First-principles data

orthorhombic SrCaCu2 (Amm2) by SCAN → DOS near E_F (about ±0.2 eV) 0.537 states/eV per atom, average Fermi velocity 5.289 10⁵ m/s
cubic ZrCu2In (Fm-3m), at 6 GPa by PBEsol → DOS near E_F (about ±0.2 eV) 0.316 states/eV per atom, average Fermi velocity 7.082 10⁵ m/s, Voigt–Reuss–Hill shear modulus 64.32 GPa, polycrystalline Young's modulus (Hill) 170.2 GPa, elastic tensor component C11 211.0 GPa, elastic tensor component C12 134.7 GPa
tetragonal Hf2RhGa (P4/mmm) by r2SCAN+SOC → DOS near E_F (about ±0.2 eV) 0.779 states/eV per atom, average Fermi velocity 4.121 10⁵ m/s
monoclinic CoAlSi (P21/m), at 9 GPa by MS-B86bl → DOS near E_F (about ±0.2 eV) 0.455 states/eV per atom